DFT results

We ran HSE06 hybrid DFT on Si-site Au in 4H-silicon carbide (4H polytype, charge +1, spin 1, on the hexagonal site of Si, about Cs symmetry, nucleus: C with 3 Si at 1.86 Å and 1 Au at 2.14 Å, with the most spin) (remark: the ground state is unsure) and found that its isotropic ¹³C hyperfine coupling constant is 22.3 MHz, its dipolar ¹³C hyperfine coupling constant T (A∥ = a_iso + 2T) is 17.3 MHz, its Voronoi spin population of the atom is 0.391 electrons, its s-projected spin magnetization within the atom's PAW sphere is 0.013 electrons and its PAW-sphere p spin population of the atom is 0.206 electrons.
We ran detailed balance with unit sticking on rev-vdW-DF2 on cyclo-CH(CH3)CH2CH2CH2CH2_ads at the Ir(100) surface (remark: this method missed its lab check on binding energies) and found that its log10 k_des (s⁻¹) at 200 °C is 7.7, its log10 k_des (s⁻¹) at 300 °C is 9.2 and its log10 k_des (s⁻¹) at 400 °C is 10.3.
When an O atom (bonded to 2 In and 2 Ga; 2.80 Å from the defect) at an O vacancy (charge +2; the missing O was bonded to 1 In and 2 Ga; nearest metals Ga at 2.1 Å, Ga at 2.2 Å, In at 2.8 Å, In at 3.4 Å and In at 3.5 Å) in amorphous In-Ga-Zn-O (In:Ga:Zn = 3:1:1) is calculated with r2SCAN meta-GGA (remark: not checked against measurements; a learned potential made the glass; without the cell's charged background, about 0.2 eV higher per unit of positive charge; with the core hole its sign may differ), the initial-state oxygen 1s core-electron binding energy minus its mean value in the film without defects is 0.57 eV and the initial-state ΔBE(O 1s) vs. the same atom without the defect is 0.23 eV.
When Al-site Rh in α-aluminum oxide (charge +2, spin 1, about C1 symmetry, nucleus: O with 3 Al at 1.88 to 2.03 Å and 1 Rh at 1.94 Å, 1.94 Å from the atom with the most spin) is calculated with r2SCAN on HSE06 geometries (remark: in a test radical the isotropic part was over 25% off the all-electron value), the a_iso(¹⁷O) is -6.71 MHz and the anisotropic part b of the ¹⁷O hyperfine interaction (A∥ = a_iso + 2b) is -7.75 MHz.